* trigonal MoWSeTe₃ (P3m1, no. 156), biaxially strained by +1% in the (0001) plane: rev-vdW-DF2 computed energy gap 0.46 eV
* chalcopyrite silver gallium disulfide: DFT (LDA) computed energy gap 0.81 eV [experimental value: band gap = 2.75 eV (298 K)]
* rhombohedral AlZr₃Ta₂ (R32, no. 155): PW91 computed energy gap 0.00 eV
* trigonal ScGe₂SbTe₅ (P3m1, no. 156): DFT-HSE06 computed energy gap 0.65 eV
* rhombohedral HfGeSi₄N₈ (R3m, no. 160), biaxially strained by -3% in the (101̄0) plane: DFT-r2SCAN computed energy gap 1.96 eV
* W2TeO9 (Cmmm), +4.5% shear strain between [001] and [010]: PBE0@PBE computed energy gap 2.87 eV
* orthorhombic TlCsBrF₂ (Imm2, no. 44): DFT-PBE computed energy gap 2.34 eV
* metallic silver: rev-vdW-DF2 computed energy gap 0.00 eV [experimental value: band gap = 0 eV (a metal, no gap)]